First-principles data

[r²SCAN] NiCu2Al (F-43m): heat of formation = -0.27 eV per atom
[GGA-PBEsol] Ge5SiP6, freestanding sheet: valence band maximum below the vacuum level = 5.67 eV
[r²SCAN] RuSi2 (Fm-3m) (remark: doubtful): density of states within about 0.4 eV of the Fermi energy = 0.596 states/eV per atom
[LAK] SnSi5Ge3C3 (Pm) (remark: doubtful: it includes the strain energy of another functional's geometry): heat of formation = 0.36 eV per atom
[GGA-PBEsol] In2SeS, sheet: cell parameter a = 3.920 Å, lattice constant b = 6.783 Å, geometric thickness (center to center of the outermost atoms) = 5.424 Å
[GGA-PBE] ordered Cd0.5Zn0.5Te (P3m1), (11-20) facet, 9.0 Å thick: CBM depth below vacuum = 3.67 eV
[HSE06@PBE] carobbiite (potassium fluoride), (110) facet, 15.0 Å thick: valence band maximum below the vacuum level = 7.42 eV [experiment: KF (Fm-3m): ionisation energy = 10.44 eV (photoelectric threshold)]
[PBE+D3(BJ)] CsAgO (I4/mmm), Pb substituting for Ag, 25% Pb: net spin magnetic moment per cell = 1 Bohr magnetons, largest atomic spin magnetic moment = 0.711 Bohr magnetons